Simulation summary

PBEsol on r2SCAN geometries run on trigonal Nb2N in #162, Ru_i diffusion (remark: not checked against measurements; a lower, disordered structure isn't counted) finished: migration barrier (within the (001) plane) = 0.43 eV, migration barrier (in all three dimensions) = 1.38 eV, solution energy at the highest saddle (against bulk Ru) = 6.51 eV
PBEsol run on Pd adatom on a Fe2P-type Pd2Si(10-10) surface terminated by both Pd and Si atoms, ideal cut, lowest-energy termination (remark: the same calculation in r2SCAN missed its lab check on pure metals' adatoms; the crystal distorts easily, so it may depend on the cell) finished: migration barrier (along [001]) = 0.74 eV, activation energy of diffusion, formation plus migration (along [001], stoichiometric crystal at 300 °C) = 1.04 eV